Calculated properties

| Formula | Space group | Case | Theory | Distance from H to Ga (the 2nd nearest Ga) [Å] | Stretching force constant between H and Ga (the 2nd nearest Ga) [eV/Å²] | Distance from H to O (the 3rd nearest O) [Å] | Stretching force constant between H and O (the 3rd nearest O) [eV/Å²] | Distance from H to Ga (the 3rd nearest Ga) [Å] | Stretching force constant between H and Ga (the 3rd nearest Ga) [eV/Å²] |
|---|---|---|---|---|---|---|---|---|---|
| alpha-gallium oxide | R-3c, no. 167 | H interstitial, net charge +1 e | r2SCAN | 2.20 | 3.2 | 2.28 | -0.4 | 2.37 | 2.0 |